First-principles data

pristine bixbyite In$_2$O$_3$(111), etch step *InF2 + HF(g) → *InF2-F + H (on 1 O), where F is shared with In and In (HF splitting its H-F bond; once the site has reacted with 2 HF), 1.78 nm² supercell by transition-state theory on r²SCAN+rVV10 (remark: not checked against measurements; a lower path may exist) => log₁₀[r(1 Torr, 600 °C)/s⁻¹] for reaction from the gas phase (r per free site) 1.1, common logarithm of the rate coefficient in s⁻¹ for crossing the barrier from the adsorbed state at 25 °C -12.6, common logarithm of the rate coefficient in s⁻¹ for crossing the barrier from the adsorbed state at 250 °C -1.9, common logarithm of the rate coefficient in s⁻¹ for crossing the barrier from the adsorbed state at 600 °C 3.9
reaction Ru(acac)2* + H* → Ru(acac)* + Hacac* on Al/Ru-terminated RuAl(110), Hacac: acetylacetone (enol), acac: acetylacetonate by RPBE//rev-vdW-DF2 (remark: the saddle is only one stage's, and another may be higher; DFT didn't follow the whole path) => activation energy relative to the separately adsorbed reactants 1.99 eV
reaction Ni(CH2CHCH2)(Cp)* → Ni(CH2CHCH2)* + (Cp)* on Ni-terminated δ-Ni2Si(100) (axes b < a < c) precovered with 22.9 Ni per nm², 1.05 nm² surface supercell by rev-vdW-DF2 (remark: this method missed its lab check on clean surfaces' barriers; the program warned about an electronic state; it binds differently on the clean surface) => TS energy shift, covered minus clean surface, gas-referenced -0.73 eV
adsorbate-free Cu (111) facet, N atom (bonded to 2 C and Ge; N-C 1.47 to 1.48 Å, N-Ge 1.89 Å) of intact adsorbed Ge(NMe2)4, coverage 1.14 × 10¹⁴ cm⁻² by r²SCAN+rVV10 => height above the topmost non-hydrogen atom of the adsorbate-free surface 2.6 Å
HZO (HfZrO$_4$) (space group Pc, no. 7), lanthanum–strontium defect pair (La$_\text{Zr}$–Sr$_\text{Hf}$), polar orthorhombic phase, Hf and Zr in alternate (001) planes, charge 0, spin 1/2, about C1 symmetry, nucleus: O with 2 Zr at 2.14 to 2.20 Å, 1 Hf at 2.23 Å and 1 O at 2.26 Å, with the most spin by PBEsol on HSE06 geometries (remark: the defect's images may have set the spin's place) => ¹⁷O hyperfine coupling (A$_{xx}$ + A$_{yy}$ + A$_{zz}$)/3 -33.4 MHz, anisotropic ¹⁷O hyperfine coupling constant b (A∥ = a + 2b) -68.1 MHz, oxygen-17 quadrupole coupling constant (QCC) -5.65 MHz, Voronoi atomic spin population ρ 0.440 electrons
monoclinic HfO2 (space group P21/c), C on O's site next to W on Hf's site, charge +1, spin 1/2, on the O site with 4 Hf at a mean 2.20 Å, about C1 symmetry, nucleus: O with 1 W at 1.96 Å and 2 Hf at 2.15 to 2.16 Å, 2.62 Å from the atom with the most spin by HSE06 hybrid DFT (remark: this charge is never the stable one) => principal component of A(¹⁷O) with the smallest absolute value -4.58 MHz, intermediate-magnitude principal value of the ¹⁷O hyperfine tensor -5.95 MHz, largest-magnitude principal value of the ¹⁷O hyperfine tensor -20.6 MHz, A$_{iso}$^core(¹⁷O) 3.73 MHz
reaction Hf(NH2)CpCl2* → Hf(NH2)Cl2* + (Cp)* on Hf/N-terminated HfN(100) by rev-vdW-DF2 (remark: this method puts whole depositions too far uphill) => energy change of the surface reaction, each species adsorbed on its own 0.58 eV
adsorbate-free MgO(100), one impact of a neutral 25 eV Ar atom, incident along the normal, aimed at a point 0.1 Å from the highest Mg atom, on a line that passes 0.10 Å from Mg at the top and 0.09 Å from O 2.1 Å below the top, slab at 0 K, at the moment of the greatest force on the projectile by r²SCAN+rVV10 on r²SCAN geometries (remark: not checked against measurements; one trajectory, not a mean) => potential energy relative to the slab at rest and the projectile at infinity 11.10 eV
(0001)-oriented ruthenium with 1.3 × 10¹⁴ fluorine atoms/cm² added to its bare surface, recoil ejection of F from the surface, individual trajectory of fluorine recoiling perpendicularly outward from the very top of the slab, initial kinetic energy 4.323 eV, 3 F–Ru bonds to the surface, 0 K, 0.76 nm² cell by r²SCAN molecular dynamics (remark: the fragment may still share charge with the slab where its flight was stopped) => backward pull on the F atom 8.32 fs into the trajectory 2.28 eV/Å, backward pull on the F atom 18.07 fs into the trajectory 2.01 eV/Å, backward pull on the F atom 27.94 fs into the trajectory 1.44 eV/Å, backward pull on the F atom 42.37 fs into the trajectory 0.60 eV/Å, backward pull on the F atom 58.95 fs into the trajectory 0.26 eV/Å
C on Si's site near the interface of nitrided SiO2 on the polar faces of 4H-SiC, 3.9 Å into the 4H-SiC from interface 2, the C face, (000-1), of 4H-SiC against nitrided SiO2, at a site bonded to 4 C by r2SCAN meta-GGA (remark: one site in one model; the same calculation in HSE06 missed its lab check) => effective correlation energy U for defect charge q = 0 3.54 eV, effective correlation energy U for defect charge q = -1 -0.45 eV
a-InGaO (In:Ga = 1:2), In atom (bonded to 5 O; 3.67 Å from the defect) at interstitial H (charge -1; as a hydroxyl; nearest metals Ga at 2.3 Å, Ga at 2.4 Å, Ga at 2.6 Å, Ga at 3.0 Å and In at 3.3 Å) by r2SCAN meta-GGA (remark: such values missed their lab check, which had only other elements; a learned potential made the glass; metals trap two of the electrons, and in HSE06 such forms are almost never as stable as charge +1) => indium-115 quadrupolar coupling C_Q 202 MHz, asymmetry parameter η of the electric field gradient tensor 0.78
GaAs (110) surface, OH:Ga = 1:1 and H:As = 1:1 in the top layer, OH on Ga and H on As, reaction O-H* + SiH3(NiPr2) → O-SiH3* + HNiPr2 (first ligand exchange), surface cell area 1.35 nm² by transition-state theory on r²SCAN+rVV10 (remark: this method missed its lab check on barriers) => log10 of the rate coefficient in s⁻¹ for crossing the barrier out of the adsorbed state at 100 °C 4.1, log10 of the rate coefficient in s⁻¹ for crossing the barrier out of the adsorbed state at 200 °C 5.9, log10 of the rate coefficient in s⁻¹ for crossing the barrier out of the adsorbed state at 300 °C 7.1, log10 of the rate coefficient in s⁻¹ for crossing the barrier out of the adsorbed state at 400 °C 7.9
hydrogen-terminated Ge(110) surface, reaction GeH3(g) + H* → GeH4(g) (abstraction by a radical) at a surface Ge atom, surface cell area 1.36 nm² by r²SCAN+rVV10 => ZPE correction to the reaction energy, separated reactants → separated products 0.06 eV
the reaction BH3* → BH2* + H* on Mo(321) precovered with 6.3 I per nm², 1.11 nm² cell by optB88-vdW//rev-vdW-DF2 (remark: the same calculation in rev-vdW-DF2 missed its lab check on clean surfaces' barriers) => barrier height from the adsorbed reactant to the transition state 0.28 eV, activation energy of the reverse reaction from the separately adsorbed products 0.73 eV, TS energy shift, covered minus clean surface, gas-referenced 0.89 eV
α-cristobalite SiO2(101) with 2.4 OSiMe3 and 2.4 OH per nm², band of the symmetric C-H stretch of CH3 bonded to Si (the higher in wavenumber of 2 such; 2 modes per cell) at the reacting site after the step O-H* + HfCl4 → O-HfCl3* + HCl, 1.6 nm² cell by r²SCAN+rVV10 (remark: such values missed their lab check in r2SCAN+rVV10; one of several forms of this termination; the product may have lower forms) => mean harmonic wavenumber weighted by IR intensity 3017 1/cm, anharmonic vibrational frequency in the Morse approximation 2891 1/cm, vibrational wavenumber in the harmonic approximation with hydrogen exchanged for deuterium 2169 1/cm
ZrCp(NMe2)3 adsorbed on Si(100)-(2×1), with one F on each dimer atom, coverage 0.85 per nm², reacted: split into ZrC9H17N2F (with F from the surface, on F) and C2H6N (on Si), 1 Zr-N bond opened by rev-vdW-DF2//r²SCAN+rVV10 (remark: not checked against measurements; other products may be lower) => reactive chemisorption energy, gas-phase reference (negative = exothermic) -1.67 eV
zinc-blende aluminum arsenide (space group F$\bar{4}$3m, no. 216), phosphorus at an interstitial site, defect charge of -1 by DFT (PBEsol) (remark: from a small supercell, whose images affect the defect strongly) => on-site spring constant k$_{min}$ of phosphorus in the most compliant direction 6.2 eV/Å², intermediate principal on-site spring constant k$_{mid}$ of phosphorus 7.0 eV/Å², on-site IFC of P (stiffest axis) 16.5 eV/Å²
Ir(acac)(CO)2 adsorbed on Ir(100), acac: acetylacetonate by rev-vdW-DF2 => shortest iridium-iridium bond from adsorbate to surface 2.70 Å, minimum adsorbate–surface C–Ir distance 1.99 Å, minimum adsorbate–surface O–Ir distance 2.04 Å, maximum C–C bond distance in the adsorbate 1.52 Å, maximum Ir–O bond distance in the adsorbate 2.25 Å, maximum C–O bond distance in the adsorbate 1.42 Å
the reaction TaF5* → TaF4* + F* on Al-terminated Al3Ta(110) precovered with 17.2 H per nm², 1.4 nm² cell by optB88-vdW//rev-vdW-DF2 (remark: the same calculation in rev-vdW-DF2 missed its lab check on clean surfaces' barriers; the surface itself rearranges; the search may have missed a lower arrangement of the layer; may include a further rebuilding of the surface; it binds differently on the clean surface) => TS energy shift, covered minus clean surface, gas-referenced 1.40 eV
the aqueous cleavage of the Ga-As bond of Ga(OH)2(H2O)-AsH2 (a cluster model of GaAs) by HF, 2 further explicit waters, etchant at 1 mol/L, a path on which the metal first binds the new group by r²SCAN-D4/SMD//B3LYP-D4 (remark: this method missed its lab check; includes the metal's uptake of water; the metal may hold too few waters) => Gibbs free energy of association of the separated reactants into the reactant complex at 25 °C -18.1 kJ/mol, Gibbs energy of the first transition state relative to the separated reactants (Ga-F forms, Ga-O breaks and 2 H transfers, 25 °C) 17.2 kJ/mol, G$_{rel}$ of the 1st intermediate (intact bond, new metal-bound group other than H2O, T = 25 °C, referenced to separated reactants) -32.7 kJ/mol, ΔG(TS2, 3 H transfers) vs. separated reactants at 25 °C 32.8 kJ/mol, Gibbs free energy change at 25 °C from the separated reactants to the second intermediate, with the bond intact and a new non-water ligand on the metal center -4.6 kJ/mol, Gibbs free energy change from the separated reactants to the product complex at 25 °C -13.5 kJ/mol
hydroxylated β-Ga2O3(010), with 5.8 terminal OH and 5.8 bridging OH per nm², Si atom (in C3H9Si; bonded to 3 C, and to O of the surface) of reacted SiMe3Cl (split into C3H9Si (on O) and Cl (on Ga)), coverage 0.73 per nm² by HSE06 ΔSCF on r²SCAN+rVV10 geometries (remark: not checked against measurements; other products may be lower) => Si 2p3/2 BE shift referenced to Si attached to 3 C and one Cl in chlorotrimethylsilane vapor -0.52 eV
V_O near the Al$_2$O$_3$/InP(001) interface (In-terminated InP), 5.8 Å into the amorphous Al2O3 from interface 2, the lower cation-terminated (001) face of InP against Al2O3, at a site bonded to 3 Al by HSE06 hybrid DFT (remark: one site in one model; a nearby site is lower; a lower state of another sort isn't counted; not converged with the cell's size; a lower structure may be missing; this method missed its lab check) => (+2/+1) charge transition level above the VBM of InP 1.07 eV, E$_C$ − E$_t$ (+2/+1, InP) 0.25 eV, +2/+1 CTL referenced to the VBM of amorphous Al$_2$O$_3$ 2.64 eV, thermodynamic transition level (+2/+1), energy below the conduction band minimum of amorphous Al$_2$O$_3$ 2.79 eV
protonolysis reaction TiI₄ + CH₃C(O)OH → Ti(CH₃C(O)O)I3 + HI in the gas phase by CCSD(T)//ωB97X-D3(BJ) (remark: the same calculation in ωB97M-V missed its lab check on transition metals' reaction enthalpies) => molar reaction enthalpy Δ$_r$H at T = 298 K 3.0 kJ/mol
rutile titanium dioxide, missing titanium atom, spin state with total moment 0 μB for defect charge -2 and 1 μB for defect charge -3, metastable form of the defect at charge -3 by HSE06 hybrid DFT (remark: one charge is never the lowest (negative U); an unsure charge correction; depends on the cell's size; such values missed their lab check) => reorganisation energy λ for q = -2, starting at the q = -3 equilibrium geometry 0.94 eV, Huang–Rhys factor S for relaxation in charge state -2 from the geometry of charge state -3 15, effective vibrational energy ħΩ of the charge -2 state along the -2/-3 configuration coordinate 54 meV, effective vibrational energy ħΩ of the charge -3 state along the -2/-3 configuration coordinate 48 meV
reaction Ti(CH3)2Cp2(g) + 6 Al(CH3)2Cl(g) + 13/2 H2(g) → Al3Ti(s) + 3 Al(CH3)Cl2(g) + 2 CpH(g) + 11 CH4(g) by r²SCAN+rVV10//rev-vdW-DF2 (remark: this method missed its lab check, putting depositions too far uphill) => electronic reaction energy ΔE$_r$ -6.97 eV, ΔG$_{rxn}$ (200 °C, each gas at 1 bar) -6.72 eV, ΔG$_{rxn}$ (300 °C, each gas at 1 bar) -6.86 eV, ΔG$_{rxn}$ (400 °C, each gas at 1 bar) -6.97 eV
a-GaZnO (Ga:Zn = 2:1), Zn atom (bonded to 4 O; to 5 O without the defect; 2.45 Å from the defect) at an O vacancy with one H 2.5 Å away (charge -1; as H on metal; the missing O was bonded to 2 Ga and 2 Zn; the metals nearest to the vacant site are Zn at 1.6 Å, Ga at 2.1 Å, Ga at 2.2 Å, Zn at 2.4 Å and Ga at 3.6 Å) by r2SCAN meta-GGA (remark: not checked against measurements; a learned potential made the glass; metals trap two of the electrons; without the cell's charged background, about 0.2 eV higher per unit of positive charge; with the core hole its sign may differ) => initial-state Zn 1s core-level binding energy shift relative to the Zn average in the defect-free film 0.55 eV, Zn 1s binding energy shift in the initial-state approximation, relative to the same atom without the defect 0.43 eV
bare θ-TaN(0001), ending in Ta, ordered monolayer of the phosphonic acid C10H6F17O3P (R-PO(OH)2 → RPO3H* + ½ H2, R = 1H,1H,2H,2H-perfluorodecyl), 3.36 molecules/nm², 1 per cell by rev-vdW-DF2 (remark: this kind of calculation missed its lab check; a packing that reacted further is lower, so the layer may not last) => coating thickness t (highest atom of the surface before coating to highest atom of the monolayer, H ignored) 15.6 Å
polar orthorhombic (Pca21) HfO2 with Ca on 6.25% of the cation sites and Nb on 12.5% of the cation sites, stress-free, one quasi-random Hf26Nb4Ca2O64 cell, uniform polarization reversal through the tetragonal structure by HSE06 on r²SCAN+rVV10 geometries (remark: the tetragonal structure is distorted) => calculated band-gap energy (at the transition state) 4.55 eV
amorphous InGaZnO4 (cooled at 3 K/ps), metal with a share of the trapped electrons at an O vacancy holding one H (charge -1; with two electrons trapped on metals) by r²SCAN ΔSCF (remark: not checked against measurements; a learned potential made the glass; some sites may ionize in a larger cell; some sites include a lasting rearrangement of the glass; most sites are probably less stable than at charge +1) => Ga 2p binding energy shift scatter (1σ, 24 sites where the selected atom is Ga) 0.23 eV, In 3d binding energy shift scatter (1σ, 23 sites where the selected atom is In) 0.22 eV
a-InZnO (In:Zn = 1:2), O atom (bonded to 3 In and 1 Zn; 2.94 Å from the defect) at an O vacancy (charge 0; the missing O was bonded to 5 Zn; nearest metals Zn at 1.7 Å, Zn at 1.8 Å, Zn at 2.0 Å, Zn at 2.1 Å and Zn at 2.5 Å) by r2SCAN meta-GGA (remark: not checked against measurements; a learned potential made the glass; it may ionize in a larger cell; with the core hole its sign may differ) => initial-state O 1s core-level binding energy shift relative to the O average in the defect-free film 0.11 eV, O 1s binding energy shift in the initial-state approximation, relative to the same atom without the defect -0.13 eV
a-GaZnO (Ga:Zn = 5:1), Ga atom (bonded to 4 O at 1.80 to 1.88 Å) (the higher in coupling of 2 such), pristine, quenched model 7 by r2SCAN meta-GGA (remark: such values missed their lab check; a learned potential made the glass) => ⁷¹Ga quadrupolar coupling constant C_Q 13.5 MHz, asymmetry parameter η of the electric field gradient tensor 0.42
α-Al$_2$O$_3$(0001), hydroxylated, 15.3 bridging OH groups/nm², reaction O-AlMe(OiPr)* + OH → O-Al(OH)(OiPr)* + Me (ligand's substitution by a radical; following O-H* + AlMe2(OiPr) → O-AlMe(OiPr)* + CH4; the grafted Al is bonded to one O and one OH of the surface), surface cell area 1.37 nm² by ωB97M-V//r²SCAN+rVV10 (remark: not checked against measurements) => net reaction energy including product desorption, from separated reactants to separated products -1.99 eV, reaction energy excluding product desorption (separated reactants to adsorbed products) -2.27 eV, desorption energy of the gas-phase product 0.28 eV